[hybrid DFT (HSE06)] tetragonal BaSnO2S [P4/mmm, tetragonal]: computed band gap = 0.00 eV
[G0W0@r²SCAN] rhombohedral Bi3Po2Te2 [R-3m, rhombohedral], start: r²SCAN: lifetime of electrons at 2 eV by G0W0 = 5.2 fs, inelastic mean free path of electrons at 2 eV by G0W0 = 3.7 nm, lifetime of holes at 2 eV by G0W0 = 13.4 fs, inelastic mean free path of holes at 2 eV by G0W0 = 10.3 nm, inelastic mean free path of electrons at 5 eV by G0W0 = 2.8 nm
[r²SCAN+rVV10, with independent particles] tetragonal YPt2CdBi2 [I-42d, tetragonal]: film's extinction coefficient k at 248 nm = 2.04, film's refractive index n at 248 nm = 2.26
[hybrid DFT (HSE06)] rhombohedral Sc3Al5O12 [R3, rhombohedral]: net moment = 0.00 μB/atom
[r²SCAN+rVV10] orthorhombic RuRh3In4 [Cmmm, orthorhombic]: energy of formation = -0.44 eV/atom
[r²SCAN+rVV10] tetragonal InAl2BiSb2 [P-4m2, tetragonal]: bulk modulus = 50 GPa
[r²SCAN0] monoclinic Ba2Hg(BO3)2 [C2/m, monoclinic] (remark: without LO-TO splitting): top optical phonon = 1304 cm-1
[r²SCAN+U, harmonic] orthorhombic LiTiO2 [Fddd, orthorhombic]: lowest optical phonon at Γ (negative if imaginary) by r2SCAN+U = 176 cm⁻¹, highest phonon at Γ without the LO shift by r2SCAN+U = 505 cm⁻¹, lowest phonon among the waves that double the cell (negative if imaginary) by r2SCAN+U = -351 cm⁻¹, most imaginary phonon (negative, or 0 if there is none) by r2SCAN+U = -876 cm⁻¹, top of the phonon spectrum by r2SCAN+U = 1058 cm⁻¹
[r²SCAN+rVV10] monoclinic Li2MgSiS4 [Pc, monoclinic]: energy of formation = -1.34 eV/atom
[DFT (r2SCAN)] Y3MgO [Pm-3m]: volume = 22.6 Å³/atom
[DFT (PBEsol)] Ti3Co3BeB2 [P-62m], (20-21) surface, no spin: surface energy = 3.05 J/m2
[Boltzmann equation in r²SCAN] cubic SbAs3O6 [P213, cubic], temperature: 300 (remark: relaxed again to a volume 15% smaller than its try's): mean lattice thermal conductivity in r2SCAN at 300 K = 0.38 W/(m K), lattice thermal conductivity in its worst direction at 300 K by the Boltzmann equation in r2SCAN = 0.38 W/(m K), ratio of the best direction's lattice thermal conductivity to the worst's at 300 K by the Boltzmann equation in r2SCAN = 1.00, mean width of the phonons, as a share of their frequency, at 300 K by the Boltzmann equation in r2SCAN = 6.36 %, share of the lattice thermal conductivity that is tunnelling between modes at 300 K by the Boltzmann equation in r2SCAN = 67.95 %
[the RPA on the rivals' mixture (on r²SCAN's orbitals)] BeInAlSiAs4 [I-4]: energy above the rivals' mixture by the RPA = 24 meV per atom
[Boltzmann equation in r²SCAN] trigonal GaAl4N5 [P3m1, trigonal], temperature: 300, grain: 20: mean lattice thermal conductivity at 300 K by the Boltzmann equation in r2SCAN = 146.73 W/(m K), lattice thermal conductivity in its worst direction at 300 K by the Boltzmann equation in r2SCAN = 59.58 W/(m K), ratio of the best direction's lattice thermal conductivity to the worst's at 300 K by the Boltzmann equation in r2SCAN = 3.19, mean width of the phonons, as a share of their frequency, at 300 K by the Boltzmann equation in r2SCAN = 0.20 %, share of the lattice thermal conductivity that is tunnelling between modes at 300 K by the Boltzmann equation in r2SCAN = 0.00 %, mean lattice thermal conductivity in r2SCAN at 300 K in grains of 20 nm = 20.7 W/(m K)
[r²SCAN+rVV10, from the optical spectrum] cubic Mg4Ni4GeSb3 [P-43m, cubic]: plasma energy of the free electrons = 4.93 eV
[DFT (r2SCAN)] tetragonal SnGeO2 [P4mm, tetragonal]: bulk modulus = 40 GPa
[r²SCAN+U] rhombohedral CuBe4CoO6 [R-3m, rhombohedral]: volume = 7.8 Å³/atom
[r²SCAN+rVV10] monoclinic CaGaSiAs3 [Cc, monoclinic]: shear modulus = 22 GPa, Young's modulus = 58 GPa
[hybrid DFT (HSE06)] monoclinic LiSc(OCN)2(OH)2 [Cm, monoclinic]: energy of formation = -1.41 eV/atom
[hybrid DFT (HSE06)] orthorhombic Cs2TlSb3As4 [P212121, orthorhombic]: computed least direct gap = 1.17 eV
[DFT (r2SCAN)] tetragonal Os2TiAl [P4/mmm, tetragonal]: energy of formation = -0.65 eV/atom
[DFT (r2SCAN)] cubic LiRh2As [Fm-3m, cubic]: phonon-limited resistivity at 300 K along the best direction in r2SCAN = 16.83 μΩ cm, ratio of the highest to the lowest resistivity by direction in r2SCAN = 1.00, phonon-limited resistivity at 77 K by Ziman's formula in r2SCAN = 2.73 μΩ cm, rise of the phonon-limited resistivity with temperature at 300 K in r2SCAN = 0.361 % per K, Drude lifetime of the electrons at 300 K in r2SCAN = 18.2 fs, plasma energy in r2SCAN = 4.00 eV
[DFT (r2SCAN)] hexagonal Re5RuB12 [P-62m, hexagonal]: shear modulus = 284 GPa, Young's modulus = 669 GPa
[r²SCAN, with independent particles] trigonal Mn3Ni5Sn4 [P-3m1, trigonal], gap: HSE06: thickness for an optical density of 3 at 193 nm = 45 nm, film's refractive index n at 193 nm = 1.69, film's extinction coefficient k at 193 nm = 2.37